First-principles data

ScAl (Pm-3m), dissolved Be, rich limits set by the pure elements or spontaneous vacancies, ignoring other compounds by optB86b-vdW on r²SCAN geometries (remark: the same calculation in r2SCAN missed its lab check; may not be converged with the cell's size; this route is in doubt) → equilibrium activation energy of diffusion by Sc vacancies, from its most stable site (Sc-rich) 4.34 eV, equilibrium activation energy of diffusion by Sc vacancies, from its most stable site (Al-rich) 1.55 eV